Calculated properties

- gaseous Ge(dmae)2, name: bis(2-dimethylaminoethoxo)germanium: G0W0@ωB97X-D3(BJ)//ωB97X-D3(BJ) binding energy of occupied level 1, counted from the highest, with levels of like energy grouped 7.4 eV, binding energy of occupied level 2, counted from the highest, with levels of like energy grouped 8.8 eV, binding energy of occupied level 3, counted from the highest, with levels of like energy grouped 9.2 eV, binding energy of occupied level 4, counted from the highest, with levels of like energy grouped 9.6 eV, binding energy of occupied level 5, counted from the highest, with levels of like energy grouped 10.0 eV, binding energy of occupied level 6, counted from the highest, with levels of like energy grouped 10.2 eV
- amorphous In-Ga-Zn-O (In:Ga:Zn = 2:3:1), In atom (bonded to 5 O; 3.28 Å from the defect) at an O vacancy (charge 0; the missing O was bonded to 1 In, 1 Ga and 1 Zn; nearest metals In at 1.8 Å, Ga at 2.0 Å, Zn at 2.2 Å, In at 3.3 Å and In at 3.5 Å): DFT-r2SCAN (remark: such values missed their lab check, which had only other elements; a learned potential made the glass; includes a lasting rearrangement of the glass; the sign means little, as η is near 1) QCC C_Q for In-115 -127 MHz, asymmetry ηQ of the quadrupole coupling tensor 0.93